Formula, Space group, Functional, Mean atomic volume [Å^3/atom]
U5CS3, P63/mcm, DFT (r2SCAN), 19